Calculated properties

CH3OH* dissociation to CH3O* and H* on the Ir(211) surface at a Cp precoverage of 1.6 nm⁻², 1.82 nm² of surface per periodic cell by harmonic transition-state theory on r2SCAN+rVV10//rev-vdW-DF2 (remark: the same calculation in rev-vdW-DF2 missed its lab check on clean surfaces' barriers; any barrier to entering the layer is left out) -> log10 of the probability of reaction per impinging gas molecule at 300 °C, provided the layer does not block it 0.0
4H-SiC, P substituting for Si adjacent to antisite C on the Si sublattice, both defects at cubic (k) sites of the Si sublattice, net magnetic moment 0 μB when the charge is +1 and 1 μB when it is 0 by HISS (remark: one charge is never the lowest (negative U); such values missed their lab check) -> Franck–Condon shift dFC in charge state +1, from the geometry of charge state 0 1.36 eV, Huang-Rhys parameter for charge state +1, from the relaxed geometry of charge state 0 18, effective phonon energy ħΩ in charge state +1, along the +1/0 configuration coordinate 74 meV, effective phonon energy ħΩ in charge state 0, along the +1/0 configuration coordinate 49 meV, photoluminescence linewidth at 0 K for recombination of a valence-band hole with the defect in charge state 0 0.39 eV
(10-10) face of AlN whose topmost Al atoms each carry one NH2 and whose topmost N atoms each carry one H, band of the antisymmetric N-H stretch of NH2 bonded to Hf (2 modes per cell) at the reacting site after the step N-H* + N-Hf(NH2)3* → (N)2Hf(NH2)2* + NH3 (earlier: HfCl4 binds at N-H and loses Cl as HCl, then NH3 replaces the grafted group's Cl with NH2, releasing HCl (three times)), cell covering 0.9 square nanometres by r2SCAN+rVV10 (remark: the product may have lower forms) -> mean bond length ⟨r⟩ of the stretching bonds 1.014 Å, interatomic force constant along the bond axis, from the Cartesian Hessian 41.2 eV/Å²
MoO2I adsorbed on Mo(111) by r2SCAN+rVV10//rev-vdW-DF2 (remark: the same calculation in rev-vdW-DF2 missed its lab check; a pose with a barely broken bond is lower; some starts fell apart, so it may be short-lived) -> adsorption energy E_ads (negative = bound) -7.62 eV, formation energy relative to Mo(s), HI(g), H2O(g) and H2(g) -5.72 eV
a-HfO2/a-In2O3 interface with a nearby oxygen vacancy, 2.0 angstroms inside the HfO2 (amorphous) from interface 1 by HSE (remark: one site in one model; one charge is only metastable; includes a wider rearrangement of the stack; a lower structure may be missing; this method missed its lab check) -> (+2/0) charge transition level above the a-In2O3 VBM 3.37 eV
amorphous phase of As2Se3, one H2 molecule, saddle point at a single cell's diffusion bottleneck, whose center is 2.31 Å from the closest atom of the guest-free glass, closest contact d(H–Se) = 2.45 Å by r2SCAN+rVV10 (remark: a learned potential made the glass; a lower path may be missing) -> q_Bader(molecule) -0.04 e, bond distance within the molecule 0.749 Å, max. atomic displ. (host atoms) 0.45 Å, E_strain (glass) 0.19 eV
bare Ti(0001), ordered monolayer of the carboxylic acid C13H26O2 (R-COOH → RCOO* + ½ H2, R = dodecyl), 4.49 molecules per nm², 1 per cell by rev-vdW-DF2 (remark: not checked against measurements; r2SCAN+rVV10's magnetism here may be an artefact; a carboxylate has bent over, and binds through its carbon too; without spin, though the layer may be magnetic) -> per-molecule reaction energy ΔEr (from the uncoated surface and gaseous reactant, ΔEr < 0 favorable) -5.83 eV, area-normalised energy of reaction between the uncoated substrate and the vapour (negative when exothermic) -26.2 eV/nm²
amorphous In-Ga-Zn oxide (In:Ga:Zn = 3:2:1), O atom (bonded to 1 In and 2 Ga; 3.47 Å from the defect) at interstitial H (charge -1; as a hydroxyl; nearest metals Ga at 2.5 Å, In at 2.7 Å, In at 2.9 Å, In at 2.9 Å and In at 3.0 Å) by HSE06 on r2SCAN geometries (remark: such values missed their lab check; a learned potential made the glass; it may ionize in a larger cell; metals trap two of the electrons, and in HSE06 such forms are almost never as stable as charge +1; includes a lasting rearrangement of the glass) -> ¹⁷O C_Q -4.43 MHz
pristine GaN(10-10), surface Ga atom (bonded to 4 N, and to Al of the adsorbate; 1.2 Å below the adsorbate-free surface's top heavy atom) beside intact adsorbed AlCl3, 1.01 nm⁻² coverage by r2SCAN+rVV10 (remark: at best metastable, as a reacted form is lower) -> smallest bonded Ga–N distance 1.86 Å, largest bond length d(Ga–N) 1.95 Å, surface–adsorbate Ga–Al bond length 2.53 Å
Ge (space group No. 227), ordered alloy with Ti on 1 of 16 Ge sites, electrically neutral F-43m cell of Ge15Ti, shear loading along [11-2] on (111), fully relaxed apart from the imposed shear by GGA-PBEsol (remark: the structure may change to another form before the highest stress) -> Cauchy shear stress at 13.1% shear strain 2.58 GPa, Cauchy shear stress at 14% shear strain 2.61 GPa, Cauchy shear stress at 17.5% shear strain 2.92 GPa, Cauchy shear stress at 21% shear strain 3.17 GPa, Cauchy shear stress at 24.5% shear strain 3.31 GPa, Cauchy shear stress at 28% shear strain 3.36 GPa
Nd/Al co-doped BaTiO3 perovskite (1 Nd replacing Ba and 1 Al replacing Ti per 8 f.u.), one quasirandom cell at its zero-stress lattice parameters, R3m space group, pseudocubic axes ordered a ≤ b ≤ c by GGA-PBEsol (remark: not checked against measurements; includes local shifts around the defects) -> average polar displacement of Ti along a 0.063 Å, average polar displacement of Ti along b 0.063 Å, average c-axis polar displacement of titanium atoms 0.063 Å
monoclinic HfO2 (space group P21/c), Ba on Hf's site next to Ta on Hf's site, net spin 1 μB at charge +2 and 0 μB at charge +1 by DD-r2SCAN -> generalized coordinate change ΔQ, charge states +2/+1 3.67 amu^½ Å, largest shift in atomic position between the relaxed +2 and +1 charge states 0.21 Å